First-principles data

zincblende gallium arsenide, platinum interstitial (Ptᵢ), charge +1, spin 1/2, about C1 symmetry, nucleus: Pt with 3 As at 2.36 to 2.62 Å and 3 Ga at 2.43 to 2.73 Å, part of the defect, 2.36 Å from the atom with the most spin
functional: DD-PBE0 on HSE06 geometries
remark: transition-metal guests' couplings missed their lab check; the orbital term is left out, and may be large
anisotropic ¹⁹⁵Pt hyperfine coupling constant b (A∥ = a + 2b): -63.6 MHz

diamond cubic Si (space group Fd-3m), In on Si's site next to Pt on Si's site, charge 0, spin 1/2, about Cs symmetry, nucleus: Pt with 3 Si at 2.32 to 2.34 Å and 1 In at 2.63 Å, part of the defect, 2.34 Å from the atom with the most spin
functional: PBEsol on HSE06 geometries
remark: transition-metal guests' couplings missed their lab check; the orbital term is left out, and may be large
anisotropic ¹⁹⁵Pt hyperfine coupling constant b (A∥ = a + 2b): 192 MHz